Crystal & Space group & Case & Functional & Peak τ-scaled power factor σS²/τ at 300 K under the constraint abs(S) ≥ 100 μV K⁻¹ [×10¹⁰ W/(m K² s)] \\
\hline
MgBeSn$_{2}$P$_{4}$ & No. 82 & mobile holes (h⁺) & r2SCAN+SOC & 14 \\